borosilicate glass with four B to 15 Si (modelled as Si30B8O72), one HF molecule by r2SCAN+rVV10 (remark: not checked against measurements; the glass is a bond-switching model; in some cells one of the path's saddles is unconfirmed, so the barrier may be too low) → median activation energy of permeability for 5 model cells (peak of the lowest-barrier path across the glass, gas-phase reference) -0.03 eV, permeation barrier height ΔE‡ + ΔZPE (highest point of the easiest path through the glass minus the free gas, median of 5 cells) 0.06 eV, median diffusion activation energy E_D (5 cells, maximum along the most favourable pathway through the glass, measured from the most stable site) 0.62 eV, zero-point-corrected migration barrier (maximum along the most favorable pathway through the glass, referenced to the deepest site, median of 5 simulation cells) 0.62 eV
SiOₓ (amorphous, x = 1.5, cell formula Si44O66), one NH3 molecule, at one cell's bottleneck, in a ring of 7 Si and 5 O atoms, centred 1.57 Å from the nearest atom of the undisturbed glass, closest contact H to O 1.80 Å by r2SCAN on r2SCAN+rVV10 geometries (remark: not checked against measurements; the glass is a bond-switching model; for the intact gas, which may also react with the glass; a lower path may be missing) → activation energy of permeability (peak of the lowest-barrier path across the glass, gas-phase reference) 1.11 eV, diffusion activation energy E_D (maximum along the most favourable pathway through the glass, measured from the most stable site) 1.53 eV
a-SiO2 (normal density, bond-switching model), one Cl2 molecule, at one cell's bottleneck, in a ring of 8 Si and 8 O atoms, centred 2.34 Å from the nearest atom of the undisturbed glass, closest contact Cl to O 2.75 Å by rev-vdW-DF2 on r2SCAN+rVV10 geometries (remark: not checked against measurements; the glass is a bond-switching model) → activation energy of permeability (peak of the lowest-barrier path across the glass, gas-phase reference) 0.69 eV, diffusion activation energy E_D (maximum along the most favourable pathway through the glass, measured from the most stable site) 1.11 eV
amorphous HfAl2O5, one Ne atom, at one cell's bottleneck, centred 1.75 Å from the nearest atom of the undisturbed glass, closest contact Ne to Al 2.02 Å by rev-vdW-DF2 on r2SCAN+rVV10 geometries (remark: not checked against measurements; a learned potential made the glass; bonds of the glass change; what the saddle joins is unconfirmed; the barrier is only a lower bound for its path) → activation energy of permeability (peak of the lowest-barrier path across the glass, gas-phase reference) 3.55 eV, diffusion activation energy E_D (maximum along the most favourable pathway through the glass, measured from the most stable site) 2.89 eV
MgAl2O4 (amorphous), one Kr atom by r2SCAN+rVV10 (remark: not checked against measurements; a learned potential made the glass; in some cells a lower path may be missing, or the top is approximate, as no saddle converged) → median activation energy of permeability for 5 model cells (peak of the lowest-barrier path across the glass, gas-phase reference) 5.67 eV, permeation barrier height ΔE‡ + ΔZPE (highest point of the easiest path through the glass minus the free gas, median of 5 cells) 5.69 eV, median diffusion activation energy E_D (5 cells, maximum along the most favourable pathway through the glass, measured from the most stable site) 4.05 eV, zero-point-corrected migration barrier (maximum along the most favorable pathway through the glass, referenced to the deepest site, median of 5 simulation cells) 4.06 eV
TiSi2O6 (amorphous), one triplet O2 molecule, at one cell's bottleneck, in a ring of 3 Ti, 3 Si and 6 O atoms, centred 2.09 Å from the nearest atom of the undisturbed glass, closest contact O to O 2.54 Å by r2SCAN on r2SCAN+rVV10 geometries (remark: not checked against measurements; a learned potential made the glass; the search can miss sites where the gas takes an electron or reacts) → activation energy of permeability (peak of the lowest-barrier path across the glass, gas-phase reference) 1.00 eV, diffusion activation energy E_D (maximum along the most favourable pathway through the glass, measured from the most stable site) 1.11 eV
Y2O3 (amorphous), one He atom, at one cell's bottleneck, in a ring of 3 Y and 3 O atoms, centred 1.77 Å from the nearest atom of the undisturbed glass, closest contact He to O 2.06 Å by r2SCAN+rVV10 (remark: not checked against measurements; a learned potential made the glass; bonds of the glass change; counted from a lower form of the glass) → activation energy of permeability (peak of the lowest-barrier path across the glass, gas-phase reference) 1.62 eV, diffusion activation energy E_D (maximum along the most favourable pathway through the glass, measured from the most stable site) 1.38 eV, ZPE correction to the permeation barrier 0.09 eV
InGaZnO4 (amorphous), one N2 molecule, at the bottleneck of one simulation cell, centered 1.25 Å from the nearest atom of the unperturbed glass, shortest guest–host contact N···O 2.21 Å by r2SCAN on r2SCAN+rVV10 geometries (remark: not checked against measurements; a learned potential made the glass; bonds of the glass change; what the saddle joins is unconfirmed; the barrier is only a lower bound for its path; a lower path may be missing) → activation energy of permeability (peak of the lowest-barrier path across the glass, gas-phase reference) 4.35 eV, diffusion activation energy E_D (maximum along the most favourable pathway through the glass, measured from the most stable site) 3.58 eV
GeS2 (amorphous), one NH3 molecule, at the bottleneck of one simulation cell, centered 2.59 Å from the nearest atom of the unperturbed glass, shortest guest–host contact H···S 2.41 Å by r2SCAN on r2SCAN+rVV10 geometries (remark: not checked against measurements; a learned potential made the glass; one of the path's saddles is unconfirmed, so the barrier may be too low; a lower path may be missing) → activation energy of permeability (peak of the lowest-barrier path across the glass, gas-phase reference) 0.29 eV, diffusion activation energy E_D (maximum along the most favourable pathway through the glass, measured from the most stable site) 1.00 eV
amorphous GeO2, one H2 molecule, at one cell's bottleneck, in a ring of 7 Ge and 7 O atoms, centred 2.31 Å from the nearest atom of the undisturbed glass, closest contact H to O 2.49 Å by PBE0-D3(BJ) on r2SCAN+rVV10 geometries (remark: not checked against measurements; a learned potential made the glass; one of the path's saddles is unconfirmed, so the barrier may be too low) → activation energy of permeability (peak of the lowest-barrier path across the glass, gas-phase reference) 0.11 eV, diffusion activation energy E_D (maximum along the most favourable pathway through the glass, measured from the most stable site) 0.23 eV
CaMgSi2O6 (amorphous), one Ar atom, at one cell's bottleneck, in a ring of 1 Ca, 2 Mg, 3 Si and 6 O atoms, centred 1.53 Å from the nearest atom of the undisturbed glass, closest contact Ar to O 2.50 Å by r2SCAN+rVV10 (remark: not checked against measurements; a learned potential made the glass; bonds of the glass change) → activation energy of permeability (peak of the lowest-barrier path across the glass, gas-phase reference) 3.38 eV, diffusion activation energy E_D (maximum along the most favourable pathway through the glass, measured from the most stable site) 2.73 eV, ZPE correction to the permeation barrier 0.03 eV
silicon-rich hydrogenated amorphous silicon nitride (SiN:H) with 13% H (modelled as Si52N56H16), one NH3 molecule, at one cell's bottleneck, in a ring of 8 Si and 7 N atoms, centred 1.47 Å from the nearest atom of the undisturbed glass, closest contact H to H 1.57 Å by rev-vdW-DF2 on r2SCAN+rVV10 geometries (remark: not checked against measurements; the glass is a bond-switching model; for the intact gas, which may also react with the glass; one of the path's saddles is unconfirmed, so the barrier may be too low; a lower path may be missing) → activation energy of permeability (peak of the lowest-barrier path across the glass, gas-phase reference) 3.28 eV, diffusion activation energy E_D (maximum along the most favourable pathway through the glass, measured from the most stable site) 3.84 eV